{"compound": "ordered Si₀.₅Ge₀.₂₅Sn₀.₂₅", "space_group": "P3m1", "system": "-2.25% strain along [1-100], no Poisson relaxation", "method": "PET-OMAD-S (machine-learned potential)", "energy relative to the unstrained cell [meV/atom]": 4.237, "uniaxial stress, positive in tension [GPa]": -2.553}
{"compound": "CoSb₃ (cobalt triantimonide)", "space_group": "Im-3", "system": "uniaxial [111] strain of +0.5%", "method": "DFT-PBE", "energy relative to the unstrained cell [meV/atom]": 0.217, "uniaxial stress, positive in tension [GPa]": 0.623}
{"compound": "2H-SiC", "space_group": "P63mc", "system": "-1.2% uniaxial strain along [1-100]", "method": "GFN1-xTB (tight binding)", "energy relative to the unstrained cell [meV/atom]": 1.810, "uniaxial stress, positive in tension [GPa]": -4.269}
{"compound": "CoNi₃Ge₂Si₂", "space_group": "Pm", "system": "+4.5% equibiaxial strain in (001), other strain components zero", "method": "PET-MAD-S 1.6 (machine-learned potential)", "energy relative to the unstrained cell [meV/atom]": 51.11, "mean in-plane stress, positive in tension [GPa]": 13.22}
{"compound": "Ti6Ni16Ge7", "space_group": "Fm-3m", "system": "+3.6% biaxial strain in the (110) plane, other dimensions held", "method": "PET-MAD-S 1.6 (machine-learned potential)", "energy relative to the unstrained cell [meV/atom]": 37.40, "mean in-plane stress, positive in tension [GPa]": 12.39}
{"compound": "TiSi (titanium monosilicide)", "space_group": "Cmmm", "system": "-2.4% strain along [001], no Poisson relaxation", "method": "DFT (LDA)", "remark": "doubtful", "energy relative to the unstrained cell [meV/atom]": 6.970}
{"compound": "ordered In₀.₇₅Ga₀.₂₅N", "space_group": "Pm", "system": "(001)-plane biaxial strain: +1%", "method": "DFT-PBE", "energy relative to the unstrained cell [meV/atom]": 2.107, "mean in-plane stress, positive in tension [GPa]": 2.230}
{"compound": "SmLaRh₂Pt₂", "space_group": "Imm2", "system": "(001)-plane biaxial strain: -1.5%", "method": "MACE-MPA-0 (machine-learned potential)", "energy relative to the unstrained cell [meV/atom]": 4.319, "mean in-plane stress, positive in tension [GPa]": -2.451}
{"compound": "TiO₂ (titanium dioxide)", "space_group": "P3₂21", "system": "+2.4% equibiaxial strain in (11-20), other strain components zero", "method": "GFN1-xTB (tight binding)", "energy relative to the unstrained cell [meV/atom]": 8.080, "mean in-plane stress, positive in tension [GPa]": 3.050}
{"compound": "CdZnIn₄O₈", "space_group": "F-43m", "system": "uniaxial [001] strain of -0.75%", "method": "MACE-MPA-0 (machine-learned potential)", "energy relative to the unstrained cell [meV/atom]": 0.234, "uniaxial stress, positive in tension [GPa]": -0.718}
{"compound": "BaPbTeSe", "space_group": "R3m", "system": "+1% strain along [0001], no Poisson relaxation", "method": "DFT-PBE", "energy relative to the unstrained cell [meV/atom]": 0.546, "uniaxial stress, positive in tension [GPa]": 0.524}
{"compound": "CoCu₅Sn₆", "space_group": "R-3", "system": "(0001)-plane biaxial strain: +3%", "method": "SevenNet-l3i5 (machine-learned potential)", "energy relative to the unstrained cell [meV/atom]": 12.29, "mean in-plane stress, positive in tension [GPa]": 3.499}